Computed values

crystal; symmetry; functional; enthalpy of formation [eV atom⁻¹]
ordered Zr0.5Hf0.5Ru; No. 123; r2SCAN meta-GGA; -0.80